First-principles data

When conduction electrons in hexagonal K2ThF6 (P-62m) is calculated with HSE06 + SOC, the S at carrier concentration 1e+18 cm⁻³ and T = 300 K is -504 μV/K, the S at carrier concentration 1e+19 cm⁻³ and T = 300 K is -308 μV/K, the S at carrier concentration 1e+20 cm⁻³ and T = 300 K is -133 μV/K and the S at carrier concentration 1e+21 cm⁻³ and T = 300 K is -26 μV/K.
We ran HSE06 + SOC on conduction electrons in rhombohedral Bi3ScS6 (R-3) and found that its S at carrier concentration 1e+18 cm⁻³ and T = 300 K is -606 μV/K, its S at carrier concentration 1e+19 cm⁻³ and T = 300 K is -408 μV/K, its S at carrier concentration 1e+20 cm⁻³ and T = 300 K is -216 μV/K and its S at carrier concentration 1e+21 cm⁻³ and T = 300 K is -45 μV/K.